Simulation summary

## Ru12Al2Ga (space group I4/m)
PET-OMat-S (machine-learned potential) results
E_form: 0.0 eV per atom

## ordered PdSe1.25S0.75 (space group R3)
TPSS results
mean density of states in a window of roughly ±0.4 eV centred on EF: 0.590 states/eV per atom

## Co3IrTe8 (space group C2/m), 2D slab, 2-layer stack
HSE06 results
workfunction: 5.3 eV

## ordered Sc0.75In0.25N (space group Cmmm), neutral antisite indium on the scandium sublattice (site 3 of 3), relative to the pure elements, supercell of 32 atoms
PBEsol results
defect formation enthalpy ΔHf: 4.5 eV

## B3GaP4 (space group Amm2)
PET-MAD-S 1.6 (machine-learned potential) results
polycrystalline P-wave velocity: 8.545 km/s
vt (polycrystal): 5.014 km/s
θD from elastic constants: 680.0 K

## AuS2Tl (space group P4/mbm)
r2SCAN+SOC results
volume per atom: 25 A^3/atom

## C2CoSc(100) surface (space group P4/nmm), thickness t = 11.6 Å
LDA results
remark: doubtful: it includes the strain energy of another functional's geometry
surface formation energy: 2.8 J m-2

## Ni9SbTi2 (space group P4/mmm), neutral boron at an interstitial site, relative to the pure elements, supercell of 48 atoms
PBEsol results
defect formation enthalpy ΔHf: 0.2 eV

## Mo2GaC MAX phase (space group P63/mmc), Pd substituting for Ga, 1 in 8
TM results
remark: doubtful: it includes the strain energy of another functional's geometry
energy of substitution: 0.6 eV

## Bi2S4Sr (space group Cmcm)
GW (G₀W₀@r2SCAN) results
theoretical largest gap near EF: 1.557 eV
theoretical gap between the highest occupied and lowest unoccupied levels: 1.557 eV

## Ti4Pt4GeSi3 (space group R3m), neutral Si vacancy (site 1 of 3), 36-atom cell
PBEsol results
remark: doubtful: the moment doesn't fit the electron count, so bands are partly filled on this k-mesh
theoretical largest gap near EF: 0.213 eV
theoretical gap between the highest occupied and lowest unoccupied levels: 0.000 eV

## rhombohedral KNbO3, zinc substitutional on niobium, substitution level 1/7
MACE-MPA-0+D3(BJ) (machine-learned potential) results
energy of substitution: 9.1 eV

## IrZr2 (space group I4/mcm)
r²SCAN results
unit-cell parameter a: 6.504 Å
c: 5.787 Å
crystallographic density Dx: 10.17 g/cm³
average nearest-neighbour interatomic distance: 2.805 Å
shortest interatomic distance: 2.805 Å
observed: a = 6.512, c = 5.673 Å

## MoTa3W2(100) surface (space group P2/m), thickness t = 5.6 Å
vdW-DF3-opt2 results
workfunction: 4.1 eV

## ordered Sn0.25Si0.25Ge0.5(110) surface (space group Imm2), 7.8-Å-thick slab passivated with hydrogen
TASK results
ionisation energy: 4.9 eV

## GeTi2 (space group I4/mmm)
HSE06 results
remark: doubtful: it includes the strain energy of another functional's geometry
E_form: -0.6 eV per atom

## ordered Al0.125In0.375Ga0.5P0.75Sb0.25 (space group Pm)
PBEsol results
mixing energy relative to In2Ga2P3Sb and Al2Ga2P3Sb in the R3m structure: 1.292 meV atom⁻¹

## CoFe2Pd3(101) surface (space group P4/mmm), thickness t = 10.3 Å
PBEsol results
net magnetization: 1.5 μB per atom

## Br6Li2Ru (space group P-31m)
LDA results
mean density of states in a window of roughly ±0.2 eV centred on EF: 0.603 states/eV per atom
spin polarisation of the electronic states near the Fermi level: -83.90 %
largest single-site spin moment (m_max): 1.281 Bohr magnetons

## Na4SnSe4 (space group P-421c)
PBEsol results
volume per atom: 27 A^3/atom

## cryolite-type F6Na3Sc(001) surface, thickness t = 4.1 Å
r²SCAN results
theoretical minimum vertical band gap: 6.775 eV

## La2MgSn8 (space group P4/mmm)
HISS results
mean density of states in a window of roughly ±0.4 eV centred on EF: 0.442 states/eV per atom

## Al5Au5Sr2 (space group Pmmm)
PBEsol+D3(BJ) results
mean density of states in a window of roughly ±0.4 eV centred on EF: 0.381 states/eV per atom

## Al2GaZr (space group I4/mmm), tin substitutional on gallium, substitution level 1/9
r²SCAN results
energy of substitution: 0.5 eV

## CaIrPtSi2 (space group P4/nmm), neutral Pt-on-Ir antisite, 30-atom cell, from the pure elements
HSE06 results
remark: doubtful: it includes the strain energy of another functional's geometry
defect formation enthalpy ΔHf: 0.0 eV

## AlCu2Nb (space group P4/mmm)
PBEsol results
volume per atom: 14 A^3/atom

## LaYPt2 (space group Amm2), (010) surface, 5.7 Å film
r2SCAN+D3(BJ)-ATM results
workfunction: 3.3 eV

## ZrFe2Si (space group Fm-3m), neutral Zr vacancy, 32-atom cell, from the pure elements
PBEsol results
remark: doubtful
defect formation enthalpy ΔHf: 3.9 eV

## AsLi2S4Tl(100) surface (space group I-42m), thickness t = 6.6 Å
HSE06 results
ionisation energy: 6.6 eV

## InSn(001) surface (space group Pmmn), thickness t = 13.4 Å
rev-vdW-DF2 results
mean density of states in a window of roughly ±0.2 eV centred on EF: 0.418 states/eV per atom

## Sn5STe4 (space group R-3m), (11-20) surface, 6.6 Å film
LDA results
remark: doubtful: it includes the strain energy of another functional's geometry
surface formation energy: 0.5 J m-2

## Cs3KAg2Sb2 (space group Pm), neutral K-on-Cs antisite (site 3 of 3), 32-atom cell
HSE06 results
mean outward displacement of first-shell atoms from the defect site: -0.054 Å
greatest distance moved by any host atom: 0.232 Å